First-principles data

With r2SCAN+rVV10, we obtain for Te4VZr2 (C2/m, monoclinic) a shear modulus G of 39.0 GPa, an E-modulus of 95.3 GPa, a Poisson's coefficient ν of 0.22, a density of 6.75 g cm⁻³, an inverse volume compressibility of 57.3 GPa and a universal anisotropy of 0.69.